Computed values

H₂ as a molecular interstitial in a low-density model of amorphous InGaZnO₄ at 5.53 g/cm³, mean over sites beside voids; r²SCAN + transition-state theory (remark: a learned potential made the glass; not checked against measurements); log10 of the lowest-barrier hop rate per second for H₂ migration, charge 0, at 100 °C 3.8; log10 of the lowest-barrier hop rate per second for H₂ migration, charge 0, at 250 °C 6.1; log10 of the lowest-barrier hop rate per second for H₂ migration, charge 0, at 400 °C 7.4